First-principles data

| formula | functional | remark | result |
|---|---|---|---|
| Pd₃Sn/InGaAs₂(001) contact | r2SCAN with HSE06 band edges | this method failed its lab check | Schottky barrier height for electrons 0.00 eV; Schottky barrier height for holes 0.52 eV |
| Ti₅Si₃/InGaAs₂(001) contact | r2SCAN with HSE06 band edges | this method failed a lab check: a barrier's change between two contacts on one III–V crystal; this method failed a lab check: a barrier's change between two nitrides or other such compounds on Si or Ge | Schottky barrier height for electrons 0.00 eV; Schottky barrier height for holes 0.52 eV |
| Pt₃Sn/AlN(0001) contact | r2SCAN with HSE06 band edges | this method failed its lab check | Schottky barrier height for electrons 3.13 eV; Schottky barrier height for holes 2.48 eV |
| Rh(111)/diamond-structured C(111) interface | r2SCAN+rVV10 with HSE06 band edges | - | Schottky barrier height for electrons 4.00 eV |